DFT results

Crystal & Symmetry & System & Method & Remark & Result \\
\hline
ZrNi4P2 & P42/mnm & (001) surface, 5.3 Å film & r²SCAN+rVV10 & - & mean density of states in a window of roughly ±0.2 eV centred on E_F 0.785 states/eV per atom \\
AlVW & P3m1, #156 & - & vdW-DF-C09 & - & mean density of states in a window of roughly ±0.2 eV centred on E_F 0.447 states/eV per atom; mean Fermi velocity ⟨v_F⟩ 3.962 10⁵ m/s \\
NbS₈Zr₃ & R3̄m, #166 & atomically thin sheet, number of layers: 2 & HSE12s & - & mean density of states in a window of roughly ±0.2 eV centred on E_F 0.379 states/eV per atom \\
RhV (100) & Cmmm, #65 & 17.3-Å-thick slab & rev-vdW-DF2 & - & mean density of states in a window of roughly ±0.2 eV centred on E_F 1.132 states/eV per atom \\
AlC₂Ta₂Zr₃ (112̄0) & P3m1, #156 & 7.9-Å-thick slab & DFT-PBEsol & - & mean density of states in a window of roughly ±0.2 eV centred on E_F 0.725 states/eV per atom \\
Fe₃Pd₂Pt (110) & Pmmm, #47 & 4.3-Å-thick slab & BEEF-vdW & - & mean density of states in a window of roughly ±0.2 eV centred on E_F 0.857 states/eV per atom; largest atomic spin magnetic moment 3.006 Bohr magnetons \\
AsMnSe₄ & C2/m, #12 & - & DFT-HSE06 & - & mean density of states in a window of roughly ±0.2 eV centred on E_F 0.255 states/eV per atom; spin polarization around the Fermi energy -5.76 %; largest atomic spin magnetic moment 3.674 Bohr magnetons \\
Ag₈Ge & - & (100)-oriented film, about 9 Å thick, with gold in place of the outermost silver & DFT-r2SCAN & doubtful & mean density of states in a window of roughly ±0.2 eV centred on E_F 0.233 states/eV per atom \\
TlCoCl3 & P63/mmc & (10-10) surface, 5.9 Å film & PBEsol+SOC & - & mean density of states in a window of roughly ±0.2 eV centred on E_F 0.846 states/eV per atom; largest atomic spin magnetic moment 2.450 Bohr magnetons; largest absolute orbital contribution to an atom's magnetic moment 0.151 Bohr magnetons \\
AgCuInPd₂ & R3m, #160 & - & N12 & - & mean density of states in a window of roughly ±0.2 eV centred on E_F 0.444 states/eV per atom \\
AsCTi₂ (112̄0) & R3̄m, #166 & 4.8-Å-thick slab & DFT-PBEsol & - & mean density of states in a window of roughly ±0.2 eV centred on E_F 0.589 states/eV per atom \\
Pt5NiGe3 & Amm2 & (010) surface, 17.3 Å film & DFT-HSE06 & - & mean density of states in a window of roughly ±0.2 eV centred on E_F 0.172 states/eV per atom \\
As₂CaLaPd₂ & P3̄m1, #164 & - & DFT-PBEsol & - & mean density of states in a window of roughly ±0.2 eV centred on E_F 0.322 states/eV per atom \\
V2CuGa & P21/m & (010) surface, 9.4 Å film & DFT-HSE06 & - & mean density of states in a window of roughly ±0.2 eV centred on E_F 0.416 states/eV per atom \\
AgPdSn₂ & - & (112̄0)-oriented film, about 10 Å thick, with bismuth in place of the outermost tin & DFT-PBEsol & - & mean density of states in a window of roughly ±0.2 eV centred on E_F 0.418 states/eV per atom \\
Ti3Te2 & I4/mmm & - & mBEEF & - & mean density of states in a window of roughly ±0.2 eV centred on E_F 0.751 states/eV per atom \\
CuAl2Se4 & I-42m & (101) surface, 14.3 Å film & DFT-HSE06 & - & mean density of states in a window of roughly ±0.2 eV centred on E_F 0.523 states/eV per atom \\
Sr3PdCu & P21/m & (100) surface, 14.1 Å film & DFT-r2SCAN & - & mean density of states in a window of roughly ±0.2 eV centred on E_F 0.487 states/eV per atom \\
MgPt5Al2 & I4/mmm & - & HSE12 & - & mean density of states in a window of roughly ±0.2 eV centred on E_F 0.213 states/eV per atom \\
CoPtNi2 & I4/mmm & (100) surface, 9.0 Å film & optB86b-vdW & - & mean density of states in a window of roughly ±0.2 eV centred on E_F 1.395 states/eV per atom; spin polarization around the Fermi energy -72.98 %; largest atomic spin magnetic moment 1.923 Bohr magnetons \\
Te₈TiZr₃ & R3̄m, #166 & atomically thin sheet, 1L & rVV10 & doubtful & mean density of states in a window of roughly ±0.2 eV centred on E_F 0.285 states/eV per atom \\
Co₂Sc (101̄0) & P6₃/mmc, #194 & 8.2-Å-thick slab & DFT-PBEsol & - & mean density of states in a window of roughly ±0.2 eV centred on E_F 1.375 states/eV per atom; spin polarization around the Fermi energy -54.72 %; largest atomic spin magnetic moment 1.249 Bohr magnetons \\
Pd2NiSb6 & P-31m & (10-10) surface, 22.9 Å film & DFT-PBEsol & - & mean density of states in a window of roughly ±0.2 eV centred on E_F 0.499 states/eV per atom \\
SeV₂ & P4/nmm, #129 & atomically thin sheet, number of layers: 2 & rVV10 & - & mean density of states in a window of roughly ±0.2 eV centred on E_F 0.877 states/eV per atom \\